Simulation summary

crystal & space group & case & method & remark & result \\
\hline
bare Si(100), with buckled dimers (p(2×2)) & - & band of the antisymmetric N-C stretch of CH3 bonded to N (one mode per cell) at the reacting site after the step SiMe3(NMe2) → SiMe3* + NMe2*, 1.2 nm² cell & PBEsol & not checked against measurements; the product may have lower forms & out-of-plane IR intensity per cell 2.4 km/mol \\
beta-gallia & C2/m, monoclinic & point defect W$_\text{Ga}$, charge 0, spin 3/2, on the Ga site with 6 O at a mean 2.00 Å, about Cs symmetry & HSE06 & - & summed spin population Σρ(Ga) 0.09 electrons; summed spin population Σρ(O) 0.61 electrons; summed spin population Σρ(W) 2.30 electrons \\
V_O–H complex near the a-Al$_2$O$_3$/a-SiO$_2$ interface & - & 2.6 Å into the amorphous Al2O3 from interface 1 & r2SCAN & one site in one model; includes a wider rearrangement of the stack; a lower structure may be missing; the passivant doesn't stay bonded at the defect; its depth differs with its charge; not checked against measurements & energy to release H to an interstitial site 2.1 Å into amorphous Al$_2$O$_3$, Fermi level at the VBM of amorphous Al$_2$O$_3$ 0.07 eV \\
clean RuAl(110) & - & ordered monolayer of the carboxylic acid C13H26O2 (R-COOH → RCOO* + ½ H2, R = dodecyl) & r²SCAN+rVV10 on rev-vdW-DF2 geometries & this kind of calculation missed its lab check; r2SCAN+rVV10's magnetism here may be an artefact & coverage Γ of lowest E per molecule (tested at 3.19, 3.99 and 5.32) 5.32 molecules/nm² \\
bare Ru(0001) & - & band of the rock of CH3 bonded to three Ru (2 modes per cell) at the reacting site before the step Me* → CH2* + H* (earlier: Me is adsorbed alone), 1.0 nm² cell & rev-vdW-DF2 & not checked against measurements & out-of-plane IR intensity per cell 0.0 km/mol \\
Se on Si's site near the interface of pseudomorphic Si0.75Ge0.25 on Si(001) & - & 2.0 Å into the Si from interface 1, at a site bonded to 4 Si & HSE06 & one site in one model; shallow levels aren't counted & equilibrium charge state with E$_F$ = E$_{VBM}$ of Si$_{0.75}$Ge$_{0.25}$ 2 e; q (E$_F$ at Si$_{0.75}$Ge$_{0.25}$ CBM) 0.00 e \\
gaseous RhCp(NCMe) & - & name: (acetonitrile)(cyclopentadienyl)rhodium & binary-encounter-Bethe (BEB) theory on Hartree-Fock orbitals with an ωB97M-V threshold & not checked against measurements & electron-impact total ionization cross section (TICS) at 8 eV 0.100 Å²; electron-impact total ionization cross section (TICS) at 10 eV 0.553 Å²; electron-impact total ionization cross section (TICS) at 12 eV 1.49 Å²; electron-impact total ionization cross section (TICS) at 15 eV 3.47 Å²; electron-impact total ionization cross section (TICS) at 20 eV 7.79 Å²; electron-impact total ionization cross section (TICS) at 30 eV 14.5 Å² \\
wet-etch step in which HF in water breaks the Ti-O bond of the TiO$_2$ cluster model TiF$_3$-OTi(OH)$_3$ & - & 3 further explicit waters, etchant at 1 mol/L, a path on which the metal first binds the new group & PBE0-D3(BJ)/SMD//B3LYP-D4 & this method missed its lab check; the change with temperature is unreliable; the metal has fewer neighbors than in many solids, so may react far more easily than its film; the metal may hold too few waters; ωB97M-V's barriers on metals are below measured ones; forms with a further bridge, which can be much lower, were left out & log₁₀(k$_{TST}$/s⁻¹) per bond (80 °C, [etchant] = 1 M) 5.3 \\
aqueous HF etching of the Si–Si bond in SiH$_2$(NH$_2$)-SiH$_3$, a cluster model of Si-rich nitride & - & 3 further explicit waters, etchant at 1 mol/L, associative path & PBE0-D3(BJ)/SMD//B3LYP-D4 & this method missed its lab check; in ωB97M-V/SMD it lies below a neighboring minimum, so is no barrier from that side; a structure keeps a stray imaginary mode & ΔG$_{TS2}$ relative to the free reactants (Si-O bond forming, T = 25 °C) 11.1 kJ/mol \\
isolated Cl atom on free-standing 1L h-BN with a hexagonal six-atom pore whose 6 rim atoms are each bonded to one H & - & - & r²SCAN+rVV10 & - & zero-point energy correction to the permeation barrier from the adsorption site -0.02 eV \\
non-polar orthorhombic (Pbcn) Hf0.5Zr0.5O2 with Ba on 6.25% of the cation sites and Ta on 12.5% of the cation sites & - & stress-free, one quasi-random Hf13Zr13Ta4Ba2O64 cell & r²SCAN+rVV10 & not checked against measurements & ΔE vs. Pca2_1 10.8 meV per formula unit \\
Ni2Si & Pnma & dissolved Mo, rich limits set by the pure elements or spontaneous vacancies, ignoring other compounds & RPBE on r²SCAN geometries & the same calculation in r2SCAN missed its lab check & activation energy for Ni-vacancy-mediated diffusion at equilibrium under Ni-rich conditions, referenced to the most stable site 2.65 eV; activation energy for Ni-vacancy-mediated diffusion at equilibrium under Si-rich conditions, referenced to the most stable site 1.88 eV \\
SiH$_3$SiH$_2$ on Si-terminated CoSi$_2$(111) with 1.8 preadsorbed PF$_3$ per nm² & - & 1.12 nm² cell & rev-vdW-DF2 & this method missed its lab check on clean surfaces; an adsorbed state may be short-lived; a bond is so stretched that an adsorbate may be little more than its pieces & weakening of adsorption relative to the clean surface (positive if weaker) 0.44 eV \\
β-Si$_3$N$_4$(0001) surface with 6.0 NH$_2$ groups and 6.0 NH groups per nm² & - & etch step (*N)2(*NH)Ti(NH2) + HCl(g) → (*N)2(*NH)TiCl + NH3(g) (HCl replacing NH2; Ti in place of the reacting Si atom), 1.50 nm² cell & r²SCAN+rVV10 & this method missed its lab check on barriers; a higher saddle may lie on the way; the saddle covers only a later part of the step; the saddle covers only part of the step & reverse activation energy relative to the adsorbed products 0.12 eV \\
wurtzite AlN co-doped with Hf on 2.08% of cation sites and C on 2.08% of anion sites & - & stress-free, one quasi-random Al47HfCN47 cell, uniform polarization reversal through the layered hexagonal structure & LDA & not checked against measurements & polarization reversal barrier 183.1 meV per formula unit; energy difference between the reversed and initial states at fixed dopant positions 3.4 meV per formula unit; spontaneous polarization P$_s$ (half the switched charge along c) 133.2 μC/cm² \\
α-cristobalite SiO2(101) with 4.9 single silanols per nm² & - & band of the Si-O stretch of OH bonded to Si (mixed with the motion of the slab's own bonds; the lower in wavenumber of 2 such; 2 modes per cell) at the reacting site after the step O-SiMe3* + SiCl4 → O-SiCl3* + SiMe3Cl (earlier: SiMe3(NMe2) binds at O-H and loses NMe2 as HNMe2), 1.6 nm² cell & HSE06-D3(BJ) & such values missed their lab check in r2SCAN+rVV10; the product may have lower forms & intensity-weighted harmonic frequency ΣI_iω_i/ΣI_i 957 1/cm \\
hydroxylated α-Al$_2$O$_3$(0001) surface with 5.1 terminal and 5.1 bridging OH groups per nm² & - & surface O atom (bonded to Al, and to Hf of the adsorbate; level with the adsorbate-free surface's top heavy atom) beside the adsorbed product of the step O-H* + Hf(NEtMe)4 → O-Hf(NEtMe)3* + HNEtMe, coverage 0.73 per nm² & r²SCAN ΔSCF on r²SCAN+rVV10 geometries & its lab check passed, but had no case like this; the product may have lower forms & O 1s BE (vs. E$_{vac}$ of the adsorbate-free surface, one-point calibration to experiment) 534.97 eV; E$_B$(O 1s) − E$_B$(substrate O 1s) -1.55 eV; initial-state O 1s chemical shift referenced to the substrate signal -1.19 eV; final-state relaxation term in BE(O 1s) − BE(substrate O 1s) -0.36 eV \\
a single Ag adatom on Mo(110) under 1.5% of biaxial tension & - & - & transition-state theory on RPBE with r²SCAN+rVV10's prefactor & not checked against measurements; only a scale, as the barrier is under 3 kT & single-path hopping rate in the most favourable direction at 400 °C 5.7e+10 s⁻¹ \\
(10$\bar{1}$4)-oriented MnCl$_2$ surface & - & reaction Mn* + PF3(g) → Mn(PF3)* at a top Mn atom (originally bonded to 5 Cl), 1.58 nm² cell & RPBE//r²SCAN+rVV10 & not checked against measurements & reaction energy of the ligand's uptake 0.09 eV \\
P_Ta in a-Ta$_{50}$Si$_{20}$N$_{30}$ & - & mean over sites & RPBE on r²SCAN geometries & not checked against measurements; a learned potential made the glass; some hops don't start from their lowest state; sites were chosen for an easy hop of the host's atom & barrier to jump into a neighbouring Ta vacancy 0.32 eV \\
(110) surface of ZnF$_2$ with one extra ZnF$_2$ unit & - & ligand transfer F* + SiHCl(CH3)2 → Cl* + SiHF(CH3)2, which hands Cl to the added Zn atom (originally bonded to 5 F), 1.65 nm² cell & r²SCAN+rVV10 & the product has a lower form & reaction ZPE change, ΔZPE_rxn (separated products minus separated reactants) 0.00 eV \\
H$_3$PO$_4$-assisted hydrolysis of the Si–O bond in SiF$_3$-OHf(OH)$_3$ (hafnium silicate cluster model) in aqueous solution & - & 3 further explicit waters, etchant at 1 mol/L, associative path & ωB97M-V/C-PCM//B3LYP-D4 & this method missed its lab check; includes the metal's uptake of water; the metal may hold too few waters; forms with a further bridge, which can be much lower, were left out & free energy of the adduct INT4 relative to the isolated reactants at 25 °C -25.2 kJ/mol; ΔG of TS5 (Si–O cleavage) vs. separated reactants at 25 °C -35.8 kJ/mol; ΔG(separated reactants → product complex) at 25 °C -50.5 kJ/mol \\
ligand redistribution TiHBr$_3$(g) + SiH$_4$(g) → TiH$_2$Br$_2$(g) + SiH$_3$Br(g) & - & - & transition-state theory with Eckart tunneling on PW6B95-D3(BJ)//ωB97X-D3(BJ) & not checked against measurements & log₁₀ of the second-order rate constant (cm³ molecule⁻¹ s⁻¹) in the infinite-pressure limit at 100 °C -25.7; log₁₀ of the second-order rate constant (cm³ molecule⁻¹ s⁻¹) in the infinite-pressure limit at 200 °C -23.0; log₁₀ of the second-order rate constant (cm³ molecule⁻¹ s⁻¹) in the infinite-pressure limit at 300 °C -21.2; log₁₀ of the second-order rate constant (cm³ molecule⁻¹ s⁻¹) in the infinite-pressure limit at 400 °C -19.9 \\
amorphous multicomponent oxide with In, Ga and Zn cations in a mole ratio of 5:1:3 & - & O atom (bonded to 2 In, 1 Ga and 1 Zn; 3.07 Å from the defect) at an O vacancy with one H 2.5 Å away (charge -1; as H on metal; the missing O was bonded to 2 In, 1 Ga and 1 Zn; the metals nearest to the vacant site are In at 1.8 Å, In at 1.9 Å, In at 2.7 Å, In at 3.3 Å and Ga at 3.6 Å) & r2SCAN & not checked against measurements; a learned potential made the glass; it may ionize in a larger cell; metals trap two of the electrons, and in HSE06 such forms are almost never as stable as charge +1; without the cell's charged background, about 0.2 eV higher per unit of positive charge; with the core hole its sign may differ & initial-state O 1s core-level shift (CLS) from the mean O binding energy in the defect-free film -0.05 eV; initial-state O 1s core-level binding energy shift relative to the same atom in the defect-free structure -0.07 eV \\